DFT results

We ran DFT-LDA on trigonal ZnCdMg2O4 (P3m1) and found that its electron effective mass is 0.21 m_e.

When an ultrathin sheet of BiSb5Se3Te6 (uniaxially strained by +1.5% along a shortest lattice vector) is calculated with DFT (PBEsol), the electron effective mass is 0.09 m_e.

We ran DFT (r2SCAN) on Ga2AlPAs2 (Pm) and found that its electron effective mass is 0.14 m_e.

We ran DFT (PBE) on orthorhombic BST 50/50 (Imm2) and found that its electron effective mass is 0.65 m_e.

We ran DFT (PBE) on cubic GeHfO4 (F-43m) and found that its electron effective mass is 0.76 m_e.

We ran DFT (PBE) on rhombohedral SrGeS3 (R3m) (remark: doubtful: the gap is so narrow that the bands may be inverted) and found that its electron effective mass is 0.50 m_e.

We ran DFT (PBEsol) on rhombohedral ZnCdSi2O6 (R3) (+2% uniaxial deformation along [1-100]) and found that its electron effective mass is 0.31 m_e.

We ran RPBE on SnSi3O8 (C2) and found that its electron effective mass is 0.79 m_e.

When tetragonal ZrHfPb2O6 (P4/mmm) (under an applied pressure of 2 GPa) is calculated with DFT (PBEsol) (remark: doubtful), the electron effective mass is 0.26 m_e.

We ran DFT (PBEsol) on spinel magnesium scandium selenide and found that its electron effective mass is 0.43 m_e.

We ran DFT (PBEsol) on PbSb2O6-type calcium metaantimonate and found that its electron effective mass is 0.39 m_e.

When orthorhombic SnGeN2 (Ima2) ((001) biaxial strain, ε∥ = +1%, ε⊥ = 0) is calculated with PBE+D3 (remark: doubtful: the differences between the cells may be largely numerical noise or rounding), the electron effective mass is 0.27 m_e.

When MgCdZnO3 (Cm) (+1.5% biaxial strain in the (001) plane) is calculated with DFT (PBEsol), the electron effective mass is 0.17 m_e.

When λ-Ta2O5 (Pbam) (at 10 GPa) is calculated with PW91, the electron effective mass is 0.58 m_e.

We ran DFT (PBEsol) on 3C-carborundum (F-43m) ((001) biaxial strain, ε∥ = +1.5%, ε⊥ = 0) and found that its electron effective mass is 0.29 m_e. Experiment gives unstrained SiC (zincblende, F-43m) an electron mass of 0.31 m_e.

When hexagonal Ga2InN3 (P63mc) (biaxially strained by -0.5% in the (0001) plane) is calculated with DFT (PBE), the electron effective mass is 0.08 m_e.